Simulation summary

r²SCAN run on magnesium chromium hafnium sulfide (MgCr2HfS6) in R3 finished: calculated least direct gap = 1.11 eV, calculated band gap with spin-orbit coupling = 0.98 eV
r2SCAN + spin-orbit coupling run on C18H13BrS in P-1 finished: valence spin splitting = 0.00 meV, valence spin splitting coefficient α = 0.00 eV Å, conduction spin splitting = 0.00 meV, conduction spin splitting coefficient α = 0.00 eV Å
r2SCAN+rVV10 shifted to the HSE06 gap run on ordered Mg0.5Hg0.5Se in P-4m2 finished: calculated onset above band gap = 0.04 eV, onset of direct absorption at 10 per μm = 2.82 eV, direct absorption at 589 nm = 5.6 per μm, efficiency of an ideal solar cell 0.5 μm thick by direct absorption = 30.0 %
r2SCAN + spin-orbit coupling run on thallium uranium oxide (Tl6UO6) in R-3 finished: valence spin splitting = 0.00 meV, valence spin splitting coefficient α = 0.00 eV Å, conduction spin splitting = 0.00 meV, conduction spin splitting coefficient α = 0.00 eV Å
r2SCAN+rVV10 run on (C4H4N2)(C6H2O2F4) in P-1 finished: elastic constant (C45) = 0.6 GPa, elastic constant (C46) = -1.3 GPa, elastic constant (C56) = -2.5 GPa
r2SCAN+rVV10 run on calcium yttrium selenide (Ca2YSe3) in P-3m1 (remark: metallic, and in good metals electrons carry most of the heat) finished: bulk over shear modulus = 1.52, longitudinal sound speed = 5.15 km/s, transverse sound speed = 3.05 km/s, mean sound speed = 3.38 km/s, Debye temperature = 345 K, minimum lattice thermal conductivity = 0.74 W/(m K)
r²SCAN run on La-Ni-Al compound LaNiAl5 in P4/mmm finished: absorption of a small sphere in water (400 to 700 nm) = 11 μm²/μm³, absorption of a small sphere in water (700 to 1350 nm) = 5.5 μm²/μm³
r²SCAN run on Co-Pd-Au compound CoPd9Au2 in P4/mmm finished: nearest neighbours (Co–Pd) = 2.70 Å, nearest neighbours (Pd–Pd) = 2.70 Å, nearest neighbours (Pd–Au) = 2.78 Å
r²SCAN run on As2EuO6 in P-31m finished: quadrupole coupling size (As) = 7.91 MHz, highest NQR line (As) = 3.96 MHz, field gradient Vzz (O) = -10.9 ×10²¹ V/m², field gradient's asymmetry (O) = 0.96, quadrupole coupling size (O) = 6.72 MHz, highest NQR line (O) = 1.79 MHz
r2SCAN+rVV10 run on BaS4SiZn in Fdd2 finished: nearest neighbours (Si–S) = 2.11 Å, nearest neighbours (Zn–S) = 2.28 Å, nearest neighbours (Ba–S) = 3.18 Å
r2SCAN+rVV10 shifted to the HSE06 gap run on C7H6CdN4S2 in P21/c finished: refractive index at 589 nm (at 8° from a) = 1.79, refractive index at 589 nm (nearly perpendicular to the ab plane) = 1.87, refractive index at 589 nm (along b) = 2.00
r²SCAN run on Ti-Rh-Ir compound Ti2Rh5Ir in Amm2 finished: electrons per atom (filled shells, Ti 3d) = 2.7, band centre from the Fermi level (filled shells, Ti 3d) = -2.46 eV, electrons per atom (filled shells, Rh 4d) = 8.2, band centre from the Fermi level (filled shells, Rh 4d) = -2.97 eV, electrons per atom (filled shells, Ir 5d) = 7.9, band centre from the Fermi level (filled shells, Ir 5d) = -3.28 eV